Calculated properties

PBEsol run on Cu4YZn2 (No. 139) finished: energy of formation = -0.23 eV per atom
SG4 run on CGeSi6 (No. 156), (0001) plane strained biaxially by +1.5% finished: lowest optical phonon at the zone centre (negative if imaginary) = 53.11 cm⁻¹
LDA run on NSiTi2 (No. 166) finished: lowest optical phonon at the zone centre (negative if imaginary) = 183.0 cm⁻¹
HSEsol run on PtSiTi (No. 189) finished: calculated band gap = 0.00 eV
HSE03 run on Cu3Ni2Zr (No. 191) finished: lowest optical phonon at the zone centre (negative if imaginary) = 18.12 cm⁻¹
PBEsol run on Al2BeSe2Te2 (No. 1) finished: volume = 25.0 Å³ per atom
LDA run on KLi3O2 (No. 224) finished: highest zone-centre vibration of the computed cell = 570.4 cm⁻¹
PBEsol run on Sc2SeTe2 (No. 9), [010]–[001] shear strain: +4.5% finished: lowest optical phonon at the zone centre (negative if imaginary) = 53.62 cm⁻¹
LDA run on Cd3SeTe3Zn (No. 25) finished: calculated smallest direct gap = 0.563 eV
SevenNet-l3i5 (machine-learned potential) run on Au2GaInSe4 (No. 121) finished: energy of formation = -0.27 eV per atom
LDA run on Hf2TiS3Se3 (R3) finished: energy of formation = -1.44 eV per atom
PBEsol run on mercury(II) molybdate (No. 15) finished: lowest optical phonon at the zone centre (negative if imaginary) = 60.97 cm⁻¹, mean electronic relative permittivity = 5.491, long-wavelength refractive index (mean over directions) = 2.343
LDA run on Y3AgAl3Si2 (P-62m) finished: energy of formation = -0.68 eV per atom
r2SCAN run on AlCuTi (No. 194) finished: energy of formation = -0.33 eV per atom
r2SCAN run on AlGaRu2 (No. 123) finished: bulk modulus = 226 GPa
PET-MAD-S 1.6 (machine-learned potential) run on GaLi2 (No. 63), uniaxial [010] strain of +2%, laterally clamped finished: lowest optical phonon at the zone centre (negative if imaginary) = 79.12 cm⁻¹
TPSSh run on KNN (No. 6) finished: calculated smallest direct gap = 3.285 eV
PBEsol+DMFT run on Al3CoTi2 (No. 166) finished: largest lasting moment of a d shell in the paramagnet = 0.313 μB, largest instantaneous moment of a d shell = 1.659 μB, mass enhancement of the quasiparticles = 1.314
PBEsol+DMFT run on CHfN3V3 (No. 38) finished: largest lasting moment of a d shell in the paramagnet = 0.310 μB, largest instantaneous moment of a d shell = 1.774 μB, mass enhancement of the quasiparticles = 1.430
PET-OMat-S (machine-learned potential) run on HfNiAs (P63/mmc) finished: bulk modulus = 160 GPa
PBEsol run on Cu3Ir (No. 139) finished: volume = 12.1 Å³ per atom
PBEsol run on Ag2LaSi2Sr (No. 164) finished: density of states within about 0.2 eV of the Fermi level = 0.569 states/eV per atom, shear modulus (Hill average) = 32.68 GPa, Young's modulus (Hill average) = 84.32 GPa, elastic constant C11 = 131.2 GPa, elastic constant C12 = 57.50 GPa, elastic constant C13 = 47.61 GPa
r2SCAN run on AuBa2ClO2 (No. 166), (11-20) plane strained biaxially by -1% finished: calculated band gap = 2.56 eV
PBEsol run on Cd4Mg2S7Zn (No. 160) finished: hole mass (harmonic mean over directions) = 0.481 m_e, shear modulus (Hill average) = 18.88 GPa, Young's modulus (Hill average) = 51.39 GPa, elastic constant C11 = 91.89 GPa, elastic constant C12 = 47.90 GPa